According to DFT (PBEsol), CoSiN₂ in P6₃/mmc has a volume of 9.4 Å³ per atom.

According to HSE06+D3, SiBr3 in R-3 (at 1 GPa) has a calculated smallest direct gap of 5.425 eV.

At the HSE06 hybrid DFT level, Hf₄ZrRh in P4/mmm (remark: without LO-TO splitting) shows a highest zone-center phonon of 163 cm⁻¹.

At the DFT (PBEsol) level, Ga₂Al₂N₃P in P3m1 (on the lattice of In2Al2N3P) shows a calculated band gap of 0.00 eV.

At the evGW@r2SCAN level, alpha-strontium metasilicate (+3.6% biaxial strain in the (001) plane) shows a calculated band gap of 7.66 eV.

According to MS2, zinc-blende cadmium telluride (+0.8% uniaxial strain along [110]) has a calculated band gap of 0.98 eV. As measured, unstrained CdTe (cubic, F-43m) has a band gap of 1.44 eV (direct).

According to DFT (PBEsol), AgSb₃S₆ in C2/m has a bulk modulus of 45 GPa.

According to PBEsol+U, Eu₃MgSe₂Te₂ in R3m has a calculated band gap of 0.23 eV.

According to SCAN+rVV10, Ga₄PAs₂Sb in P4̄2m has an electron effective mass of 0.04 electron masses.

At the BLYP level, TaIr₂Cu in I4/mmm (+1.6% biaxial strain in the (001) plane) shows a density of states within about 0.2 eV of the Fermi level of 0.464 states/eV per atom, a mean Fermi velocity of 5.626 10⁵ m/s, an energy relative to the unstrained cell of 4.159 meV/atom and a mean in-plane stress, positive in tension of 2.731 GPa.

At the DFT (PBEsol) level, cubic CsYbCl₃ (remark: without LO-TO splitting) shows a highest zone-center phonon of 242 cm⁻¹.

According to HSE06 hybrid DFT, Cr3Ir in Pm-3n has a density of states within about 0.2 eV of the Fermi level of 0.729 states/eV per atom.